V$_2$O$_5$H$_3$ (space group No. 8) by HSE06 -> calculated direct band gap 2.67 eV